Simulation summary

Task: estimate the GGA-PBEsol result for the (100) tetragonal yttrium manganese silicide YMn2Si2 surface [I4/mmm] (5.8 Å film).
Answer: calculated electronic band gap 0.00 eV

Task: estimate the HSE result for a neutral Hf vacancy (V$_{\mathrm{Hf}}$) in tetragonal HfTi$_{3}$P$_{2}$ [I4mm, No. 107] (30-atom cell, from the pure elements) (remark: doubtful: it includes the strain energy of another functional's geometry).
Answer: formation enthalpy 4.03 eV

Task: estimate the HSE result for an Ag substitutional on Sn (Ag$_{\mathrm{Sn}}$) in hexagonal Ni$_{3}$Sn (1 in 6).
Answer: D(E) averaged from about 0.4 eV below to about 0.4 eV above E$_{F}$ 0.566 states/eV per atom

Task: estimate the DFT-LDA result for a neutral Cr-on-Ni antisite defect (Cr$_{\mathrm{Ni}}$) in tetragonal NiCr$_{2}$Te$_{4}$ [I4$_{1}$/amd, No. 141] (28-atom cell).
Answer: D(E) averaged from about 0.4 eV below to about 0.4 eV above E$_{F}$ 0.519 states/eV per atom, spin polarization near E$_{F}$ 28.74 %, cell spin magnetic moment 24.87 μB and highest spin moment of any atom 3.868 μB

Q: What does HSE give for a neutral Te vacancy (V$_{\mathrm{Te}}$) in orthorhombic Rb$_{2}$PbTe$_{2}$ [Ibam, No. 72] (30-atom cell)?
A: The calculated largest energy gap near the Fermi level is 1.169 eV and the calculated energy separation between the highest filled and lowest empty states is 1.169 eV.

Q: What does optB88-vdW give for a (100)-cut slab of AuCu$_{2}$In$_{4}$ (about 11 Å thick (on the ordered crystal's own axes), with Cd for the outermost In)?
A: The work function φ is 4.25 eV.

Task: estimate the DFT-LDA result for the (0 1 0) surface plane of monoclinic RbAgHgSe$_{2}$ [C2/m, No. 12] (4.4 Å film).
Answer: calculated smallest valence-to-conduction band gap at the same k-point 1.990 eV

Q: What does HSE give for the (1 1 0) surface plane of tetragonal Sc$_{2}$TiZn$_{3}$ [P4/mmm, No. 123] (9.1 Å film)?
A: The D(E) averaged from about 0.2 eV below to about 0.2 eV above E$_{F}$ is 0.877 states/eV per atom.